{"compound": "α-cristobalite SiO2(101) with 4.9 single silanols per nm²", "system": "etch step (*CH2)(*O)2SiF + HF(g) + HF(g) → (*CH2)(*O)SiF2 + *OH + HF(g) (HF breaking the Si-O back bond, with a second HF as the proton's relay; CH2 in place of one of the site's O neighbours), 1.63 nm² cell", "method": "r²SCAN+rVV10", "remark": "charges from the smooth valence density", "QTAIM charge of the reacting O atom in the transition state [e]": -1.56, "QTAIM charge of the reacting Si atom in the transition state [e]": 3.14}